DFT results

Task: estimate the r²SCAN+rVV10 result for a ferroelectric Pca2_1 Hf₀.₅Zr₀.₅O₂(001) film sandwiched between Ti-terminated TiN(111) electrodes under short-circuit conditions (8 cation planes thick, ordered alloy, rock-salt TiN strained to fit the film, abrupt single-domain model, polarization counted from cubic fluorite, with 1/6 O removed for each outermost cation at its top interface, polarized toward the top interface, planes counted from the interface that the polarization points away from) (remark: not checked against measurements).
Answer: average Bader charge of the cations in cation plane 7 2.63 e and average Bader charge of the cations in cation plane 8 1.75 e

Task: estimate the r²SCAN+rVV10 result for a short-circuited Al(001)/wurtzite Al₀.₆₇Sc₀.₃₃N(0001)/Al(001) capacitor (t = 8 cation layers, ordered zigzag chains of minority cations, fcc Al strained to film, monodomain, abrupt interfaces, layers numbered along +P) (remark: not checked against measurements; an electrode reconstructed).
Answer: average Bader charge of the cations in cation plane 7 2.22 e and average Bader charge of the cations in cation plane 8 2.05 e